formula, space group, functional, result
Y3Mg3CuZn2, P-62m, r2SCAN, main component V_zz of the EFG tensor at Cu 0.46 ×10²¹ V/m²; quadrupole asymmetry parameter for copper 0.00; abs(C_Q) for Cu 2.44 MHz; Cu NQR frequency ν_NQR (highest line) 1.22 MHz; main component V_zz of the EFG tensor at Zn 0.82 ×10²¹ V/m²; quadrupole asymmetry parameter for zinc 0.00
CrK3Sc2Se6, #12, r2SCAN+rVV10, main component V_zz of the EFG tensor at Sc 0.55 ×10²¹ V/m²; quadrupole asymmetry parameter for scandium 0.06; abs(C_Q) for Sc 2.92 MHz; Sc NQR frequency ν_NQR (highest line) 0.626 MHz; main component V_zz of the EFG tensor at Cr -0.33 ×10²¹ V/m²; quadrupole asymmetry parameter for chromium 0.37